Ru(10-11) with adsorbed CH2CCH2
functional: detailed balance with unit sticking on rev-vdW-DF2
remark: this method missed its lab check on binding energies
lg(k_des/s⁻¹) at T = 200 °C: -13.5
lg(k_des/s⁻¹) at T = 300 °C: -8.1
lg(k_des/s⁻¹) at T = 400 °C: -4.3

AlH2Cp adsorbed on Al/Ir-terminated IrAl(110)
functional: detailed balance with unit sticking on RPBE//rev-vdW-DF2
remark: the same calculation in rev-vdW-DF2 missed its lab check on binding energies; a bond is so stretched that an adsorbate may be little more than its pieces
lg(k_des/s⁻¹) at T = 200 °C: -7.2
lg(k_des/s⁻¹) at T = 300 °C: -2.5
lg(k_des/s⁻¹) at T = 400 °C: 0.7

Al(N(CH3)2)Cl2(ads) on Al3Ti(110) with outermost Al layer
functional: detailed balance with unit sticking on rev-vdW-DF2
remark: this method missed its lab check on binding energies
lg(k_des/s⁻¹) at T = 200 °C: -7.4
lg(k_des/s⁻¹) at T = 300 °C: -3.0
lg(k_des/s⁻¹) at T = 400 °C: 0.1

adsorbed MoCl5 on the Mo–Si-terminated t-MoSi2(110) surface (t = tetragonal)
functional: detailed balance with unit sticking on r2SCAN+rVV10//rev-vdW-DF2
remark: the same calculation in rev-vdW-DF2 missed its lab check on binding energies
lg(k_des/s⁻¹) at T = 200 °C: -44.9
lg(k_des/s⁻¹) at T = 300 °C: -33.9
lg(k_des/s⁻¹) at T = 400 °C: -26.1

W(110) with adsorbed WO2Br
functional: detailed balance with unit sticking on RPBE//rev-vdW-DF2
remark: the same calculation in rev-vdW-DF2 missed its lab check on binding energies
lg(k_des/s⁻¹) at T = 200 °C: -22.4
lg(k_des/s⁻¹) at T = 300 °C: -15.2
lg(k_des/s⁻¹) at T = 400 °C: -10.2

C2H6 adsorbed at the (011) face of PtSi with Si termination (axis convention b < a < c)
functional: detailed balance with unit sticking on optB88-vdW//rev-vdW-DF2
remark: the same calculation in rev-vdW-DF2 missed its lab check on binding energies
lg(k_des/s⁻¹) at T = 200 °C: 11.0
lg(k_des/s⁻¹) at T = 300 °C: 11.3
lg(k_des/s⁻¹) at T = 400 °C: 11.6

MoO2Br2 adsorbed on Mo(110)
functional: detailed balance with unit sticking on r2SCAN+rVV10//rev-vdW-DF2
remark: the same calculation in rev-vdW-DF2 missed its lab check on binding energies
lg(k_des/s⁻¹) at T = 200 °C: -45.5
lg(k_des/s⁻¹) at T = 300 °C: -34.4
lg(k_des/s⁻¹) at T = 400 °C: -26.6

adsorbed HBr on ε-TaN(10-11) (N termination)
functional: detailed balance with unit sticking on RPBE//rev-vdW-DF2
remark: the same calculation in rev-vdW-DF2 missed its lab check on binding energies
lg(k_des/s⁻¹) at T = 200 °C: 11.9
lg(k_des/s⁻¹) at T = 300 °C: 12.4
lg(k_des/s⁻¹) at T = 400 °C: 12.7

adsorbed Al(N(CH3)2)(C2H5)2 on the mixed Al–Sc-terminated (111) facet of Al3Sc
functional: detailed balance with unit sticking on rev-vdW-DF2
remark: this method missed its lab check on binding energies
lg(k_des/s⁻¹) at T = 200 °C: 0.4
lg(k_des/s⁻¹) at T = 300 °C: 3.7
lg(k_des/s⁻¹) at T = 400 °C: 6.1

Si2Cl6(ads) on Mo5Si3(110) with Si termination
functional: detailed balance with unit sticking on rev-vdW-DF2
remark: this method missed its lab check on binding energies
lg(k_des/s⁻¹) at T = 200 °C: 11.9
lg(k_des/s⁻¹) at T = 300 °C: 12.7
lg(k_des/s⁻¹) at T = 400 °C: 13.2

AlHCl2 adsorbed on Ir(111)
functional: detailed balance with unit sticking on rev-vdW-DF2
remark: this method missed its lab check on binding energies; a bond is so stretched that an adsorbate may be little more than its pieces
lg(k_des/s⁻¹) at T = 200 °C: -15.0
lg(k_des/s⁻¹) at T = 300 °C: -9.5
lg(k_des/s⁻¹) at T = 400 °C: -5.6

C2H6 adsorbed on Al-terminated RuAl(100)
functional: detailed balance with unit sticking on optB88-vdW//rev-vdW-DF2
remark: the same calculation in rev-vdW-DF2 missed its lab check on binding energies
lg(k_des/s⁻¹) at T = 200 °C: 11.4
lg(k_des/s⁻¹) at T = 300 °C: 11.7
lg(k_des/s⁻¹) at T = 400 °C: 11.8

C2H2(ads) on Al3Ta(110) with Al termination
functional: detailed balance with unit sticking on optB88-vdW//rev-vdW-DF2
remark: the same calculation in rev-vdW-DF2 missed its lab check on binding energies
lg(k_des/s⁻¹) at T = 200 °C: -1.1
lg(k_des/s⁻¹) at T = 300 °C: 2.0
lg(k_des/s⁻¹) at T = 400 °C: 4.2

SiClF3/t-WSi2(112) (Si-terminated)
functional: detailed balance with unit sticking on rev-vdW-DF2
remark: this method missed its lab check on binding energies
lg(k_des/s⁻¹) at T = 200 °C: 13.3
lg(k_des/s⁻¹) at T = 300 °C: 13.6
lg(k_des/s⁻¹) at T = 400 °C: 13.8

CH3I(ads) on NbSi2(10-12) with Si termination
functional: detailed balance with unit sticking on rev-vdW-DF2
remark: this method missed its lab check on binding energies
lg(k_des/s⁻¹) at T = 200 °C: 8.5
lg(k_des/s⁻¹) at T = 300 °C: 9.6
lg(k_des/s⁻¹) at T = 400 °C: 10.4

RhI3 on the Al/Rh-terminated (110) surface of RhAl
functional: detailed balance with unit sticking on optB88-vdW//rev-vdW-DF2
remark: the same calculation in rev-vdW-DF2 missed its lab check on binding energies; some starts fell apart, so it may be short-lived
lg(k_des/s⁻¹) at T = 200 °C: -45.4
lg(k_des/s⁻¹) at T = 300 °C: -34.4
lg(k_des/s⁻¹) at T = 400 °C: -26.7

Ti(C6H6)2* on Si-terminated C54-TiSi2(111)
functional: detailed balance with unit sticking on r2SCAN+rVV10//rev-vdW-DF2
remark: the same calculation in rev-vdW-DF2 missed its lab check on binding energies
lg(k_des/s⁻¹) at T = 200 °C: 6.0
lg(k_des/s⁻¹) at T = 300 °C: 7.9
lg(k_des/s⁻¹) at T = 400 °C: 9.2

Ni(111) with adsorbed SiHCl3
functional: detailed balance with unit sticking on rev-vdW-DF2
remark: this method missed its lab check on binding energies; some starts fell apart, so it may be short-lived
lg(k_des/s⁻¹) at T = 200 °C: 11.9
lg(k_des/s⁻¹) at T = 300 °C: 12.5
lg(k_des/s⁻¹) at T = 400 °C: 12.9

Co(0001) with adsorbed HCN
functional: detailed balance with unit sticking on r2SCAN+rVV10//rev-vdW-DF2
remark: the same calculation in rev-vdW-DF2 missed its lab check on binding energies
lg(k_des/s⁻¹) at T = 200 °C: -4.9
lg(k_des/s⁻¹) at T = 300 °C: -1.1
lg(k_des/s⁻¹) at T = 400 °C: 1.5

cyclo[CH(CH2CH3)CH2CH2CH2CH2]* on Si-terminated IrSi(011) (lattice axes b < a < c)
functional: detailed balance with unit sticking on rev-vdW-DF2
remark: this method missed its lab check on binding energies
lg(k_des/s⁻¹) at T = 200 °C: 10.0
lg(k_des/s⁻¹) at T = 300 °C: 11.2
lg(k_des/s⁻¹) at T = 400 °C: 11.9

Si2H6 adsorbed on Ru/Si-terminated CsCl-type RuSi(110)
functional: detailed balance with unit sticking on rev-vdW-DF2
remark: this method missed its lab check on binding energies; an adsorbate has partly split
lg(k_des/s⁻¹) at T = 200 °C: -12.1
lg(k_des/s⁻¹) at T = 300 °C: -6.9
lg(k_des/s⁻¹) at T = 400 °C: -3.3

Cu(acac)2 adsorbed on Al-terminated θ-CuAl2(001), acac: acetylacetonate
functional: detailed balance with unit sticking on r2SCAN+rVV10//rev-vdW-DF2
remark: the same calculation in rev-vdW-DF2 missed its lab check on binding energies; a bond is so stretched that an adsorbate may be little more than its pieces
lg(k_des/s⁻¹) at T = 200 °C: -28.2
lg(k_des/s⁻¹) at T = 300 °C: -19.9
lg(k_des/s⁻¹) at T = 400 °C: -14.1

Rh(111) with adsorbed (CH3)2NNH2
functional: detailed balance with unit sticking on r2SCAN+rVV10//rev-vdW-DF2
remark: the same calculation in rev-vdW-DF2 missed its lab check on binding energies; the slab's lower magnetic state isn't used
lg(k_des/s⁻¹) at T = 200 °C: -2.4
lg(k_des/s⁻¹) at T = 300 °C: 1.1
lg(k_des/s⁻¹) at T = 400 °C: 3.5

CH2NH adsorbed on Sc/Si-terminated ScSi(010) (axes c < a < b)
functional: detailed balance with unit sticking on optB88-vdW//rev-vdW-DF2
remark: the same calculation in rev-vdW-DF2 missed its lab check on binding energies
lg(k_des/s⁻¹) at T = 200 °C: -2.3
lg(k_des/s⁻¹) at T = 300 °C: 1.0
lg(k_des/s⁻¹) at T = 400 °C: 3.3